Calculated properties

MgZn2In2Se6 in P1, +1% biaxial strain in the (100) plane by revPBE0 -> computed bandgap 2.66 eV
TiNbGe in P-62m by HSE06 -> computed bandgap 0.00 eV
BaCuAlSi2 in I-4m2, No. 119, ε_[001] = -0.8%, uniaxial by HSE06 -> computed bandgap 0.00 eV
CsBaIrH6 in F-43m, No. 216 by r2SCAN+SOC -> computed bandgap 2.79 eV
Ti4WRu in P4/mmm, No. 123 by HSE12s -> computed bandgap 0.00 eV
Al2B2PAs3 in Cm by PBEsol -> computed bandgap 0.39 eV
SrHg3Ga in I4mm, No. 107, ε_[100] = -1.5%, uniaxial by HSEsol -> computed bandgap 0.00 eV
Ir2Hg5 in C2/m, No. 12 by HISS -> computed bandgap 0.00 eV
RbKHgO2 in I4mm by M06-SX -> computed bandgap 3.54 eV
LuSc3N4 in P-6m2, No. 187 by HSE06 -> computed bandgap 1.47 eV
ordered Sr0.25Ca0.75S in P4/mmm, No. 123, under uniaxial strain of +1.5% in the [110] direction, other dimensions fixed by HSE06 -> computed bandgap 3.45 eV
CsYZnSe3 in Cmcm, No. 63 by vdW-DF3-opt2 -> computed bandgap 2.03 eV [experiment: optical gap = 2.29 eV (orthorhombic, (001) face)]
paramontroseite VO2 in Pnma, +2% biaxial strain in the (001) plane by PBEsol+DMFT -> computed bandgap 0.00 eV [experiment: unstrained VO2 (P21/c): band gap = 0.6 eV]
Ta3CN2 in P-62m by HSE06 -> computed bandgap 0.00 eV
Ni6Ge2Si in P-62m, No. 189, (0001) plane strained biaxially by -1% by r2SCAN -> computed bandgap 0.00 eV
ordered LaIn0.5Ga1.5Al2 in Amm2, No. 38, ε_[001] = +0.8%, uniaxial by HSE12s -> computed bandgap 0.00 eV